DFT results

Calculations on CaLaY2Sb4 (P2/m, No. 10) with r²SCAN+rVV10 yield a resistivity times mean free path along worst axis of 42.8 ×10⁻¹⁶ Ω m².
With r2SCAN, we obtain for Rh4ZnIn3 (P4/mmm, No. 123) a resistivity times mean free path along worst axis of 25.3 ×10⁻¹⁶ Ω m².
Calculations on Y2Co3Al9 (Cmcm) with r2SCAN yield a resistivity times mean free path along worst axis of 44.2 ×10⁻¹⁶ Ω m².
With r2SCAN, we obtain for Sc3Zn2Ga (P4/mmm, No. 123) a resistivity times mean free path along worst axis of 16.8 ×10⁻¹⁶ Ω m².
With r2SCAN, we obtain for Zr2Se (Pnnm, No. 58) a resistivity times mean free path along worst axis of 48.6 ×10⁻¹⁶ Ω m².
With r2SCAN, we obtain for Y2ScZrO (P4/mmm) a resistivity times mean free path along worst axis of 21.3 ×10⁻¹⁶ Ω m².
With r2SCAN, we obtain for Ca2NiPd4Ge3 (P-4m2, No. 115) a resistivity times mean free path along worst axis of 28.4 ×10⁻¹⁶ Ω m².
Calculations on Zr2Pd3Cu (P4mm, No. 99) with r2SCAN yield a resistivity times mean free path along worst axis of 27.9 ×10⁻¹⁶ Ω m².